First-principles data

Formula, Space group, Case, Theory, Remark, Franck–Condon relaxation energy in charge state +2 after a vertical transition from charge state +1 [eV], "S (q = +2, from the q = +1 geometry)", "1D effective phonon energy ħΩ, charge +2, +2/+1 CCD [meV]", Franck–Condon relaxation energy in charge state +1 after a vertical transition from charge state +2 [eV], "S (q = +1, from the q = +2 geometry)", "1D effective phonon energy ħΩ, charge +1, +2/+1 CCD [meV]"
monoclinic HfO2, P21/c, "P on O's site, on the O site with 3 Hf neighbours at a mean 2.08 Å, net spin 1 μB at charge +2 and 0 μB at charge +1, in a metastable form at charge +1", DD-r²SCAN, it has rearranged away from the named sites; one charge is never the lowest (negative U); such values missed their lab check, 1.00, 25, 33, 1.01, 26, 33